DFT results

## baddeleyite (zirconia), pair made of an Al-for-Zr substitution and a Ge-for-Zr substitution, charge 0, spin 1/2, about C1 symmetry, nucleus: O with 1 Al at 1.93 Å and 1 Zr at 2.21 Å, with the most spin
PBEsol on HSE06 geometries results
remark: a lower, rearranged state exists
¹⁷O isotropic hyperfine coupling constant: -31.1 MHz
¹⁷O dipolar hyperfine coupling T (A∥ = a_iso + 2T): -98.1 MHz
¹⁷O quadrupole coupling constant: -10.5 MHz
spin-up minus spin-down electron count in the atom's Voronoi cell: 0.657 electrons

## 4H-silicon carbide, pair made of a N-for-C substitution and a missing C atom, one C(h) and one C(k) site, total magnetic moment 0 μB in charge state +3 and 1 μB in charge state +2, metastable configuration for charge +2
DD-r2SCAN results
remark: the pair isn't bound at some charges; such values missed their lab check
Franck–Condon relaxation energy in charge state +3 after a vertical transition from charge state +2: 0.62 eV
Huang–Rhys factor S for relaxation in charge state +3 from the geometry of charge state +2: 14
effective harmonic phonon energy of the q = +3 potential energy curve in the +3/+2 configuration coordinate diagram: 40 meV
Franck–Condon relaxation energy in charge state +2 after a vertical transition from charge state +3: 0.57 eV
Huang–Rhys factor S for relaxation in charge state +2 from the geometry of charge state +3: 13
effective harmonic phonon energy of the q = +2 potential energy curve in the +3/+2 configuration coordinate diagram: 40 meV